Simulation summary

Crystal	Space group	Case	Theory	Remark	Result
Ag2SiSn	P4/mmm	on the lattice of Ag2GaSn	HSE	-	DOS within ~0.2 eV of E_F 0.312 states/eV per atom
IrLaGe	No. 187	-	r²SCAN	-	DOS within ~0.2 eV of E_F 0.935 states/eV per atom; average band velocity magnitude at E_F 3.430 10⁵ m/s; directionally averaged bare plasma frequency 4.221 eV; Drude plasma frequency for light polarized in the basal plane 4.633 eV; intraband plasma frequency ω_p (E ∥ c) 3.246 eV; orientation-averaged ρλ product 12.65 10⁻¹⁶ Ω m²
ZrPd2P2	P-3m1	-	HISS	-	DOS within ~0.2 eV of E_F 0.528 states/eV per atom
Ga3W	No. 25	-	GGA-PBEsol	-	DOS within ~0.2 eV of E_F 0.376 states/eV per atom; average band velocity magnitude at E_F 5.294 10⁵ m/s; Hill-averaged shear modulus G_H 52.72 GPa; E_VRH 141.1 GPa; directionally averaged bare plasma frequency 4.911 eV; orientation-averaged ρλ product 13.32 10⁻¹⁶ Ω m²
GaPd2Sc3	No. 123	-	PBEsol+SOC	doubtful: the average over energy may be far from the value at the Fermi level itself, and can even change the other way	DOS within ~0.2 eV of E_F 0.656 states/eV per atom
MoCr7	I4/mmm	-	LDA	-	DOS within ~0.2 eV of E_F 0.756 states/eV per atom
Pt2B	No. 194	shear strain of +1.12% between the [0001] and [11-20] directions	LDA	-	DOS within ~0.2 eV of E_F 0.577 states/eV per atom; strain energy -0.016 meV atom⁻¹; shear stress τ -0.013 GPa
Al2ZnNiIr2Nb3	No. 38	-	HSE12s	-	DOS within ~0.2 eV of E_F 0.291 states/eV per atom
V3W2Al	P4/mmm	-	LDA	-	DOS within ~0.2 eV of E_F 0.771 states/eV per atom
Nb3ZrC4	No. 221	-	WC	-	DOS within ~0.2 eV of E_F 0.337 states/eV per atom
AlPt2Ti	No. 225	lattice parameters set to TiCu2Al values	GGA-PBEsol	-	DOS within ~0.2 eV of E_F 0.810 states/eV per atom; average band velocity magnitude at E_F 4.146 10⁵ m/s
Al2VTa	No. 123	-	r²SCAN	-	DOS within ~0.2 eV of E_F 0.542 states/eV per atom; average band velocity magnitude at E_F 3.593 10⁵ m/s; directionally averaged bare plasma frequency 4.616 eV; Drude plasma frequency for light polarized in the basal plane 3.964 eV; intraband plasma frequency ω_p (E ∥ c) 5.700 eV; orientation-averaged ρλ product 12.53 10⁻¹⁶ Ω m²
AlZnBa4	No. 123	-	LDA	doubtful	DOS within ~0.2 eV of E_F 0.869 states/eV per atom
CrAs2	No. 12	+4.5% uniaxial strain parallel to [001]	r²SCAN	-	DOS within ~0.2 eV of E_F 0.274 states/eV per atom; strain energy 19.91 meV atom⁻¹; σ (uniaxial, tension positive) 9.358 GPa
Zr2CAs	No. 194	-	rev-vdW-DF2	-	DOS within ~0.2 eV of E_F 0.642 states/eV per atom
NiLaAs	No. 109	lattice parameters set to LaPtAs values	HSE	-	DOS within ~0.2 eV of E_F 0.235 states/eV per atom
Nb7Ta2	No. 12	-1% biaxial strain parallel to (100)	optB88-vdW	-	DOS within ~0.2 eV of E_F 1.491 states/eV per atom
RuTi3	No. 71	(001) in-plane biaxial strain of +2%, no out-of-plane cell relaxation	HSE	-	DOS within ~0.2 eV of E_F 0.752 states/eV per atom; average band velocity magnitude at E_F 3.033 10⁵ m/s; strain energy 14.90 meV atom⁻¹; mean in-plane normal stress in the tension-positive convention 7.232 GPa
Cd2SSe	No. 141	-0.75% biaxial strain parallel to (001)	LDA	-	DOS within ~0.2 eV of E_F 0.279 states/eV per atom; strain energy 1.185 meV atom⁻¹; mean in-plane normal stress in the tension-positive convention -1.248 GPa
PtTe	R3m	-	WC	-	DOS within ~0.2 eV of E_F 0.484 states/eV per atom
Ga2Ag3Ca	No. 65	-1% biaxial strain parallel to (001)	GGA-PBEsol	-	DOS within ~0.2 eV of E_F 0.331 states/eV per atom; strain energy 1.715 meV atom⁻¹; mean in-plane normal stress in the tension-positive convention -1.486 GPa
HfNb2Mn	Immm	-	HSE	-	DOS within ~0.2 eV of E_F 0.507 states/eV per atom; average band velocity magnitude at E_F 5.276 10⁵ m/s
Sn2Rh	No. 140	(001) in-plane biaxial strain of +2%, no out-of-plane cell relaxation	TM	-	DOS within ~0.2 eV of E_F 0.397 states/eV per atom; strain energy 12.70 meV atom⁻¹; mean in-plane normal stress in the tension-positive convention 5.838 GPa
Mo2SeTe3	No. 6	-1.5% uniaxial strain parallel to [100]	HSE06+D3(BJ)	-	DOS within ~0.2 eV of E_F 0.160 states/eV per atom; strain energy 2.639 meV atom⁻¹; σ (uniaxial, tension positive) -2.385 GPa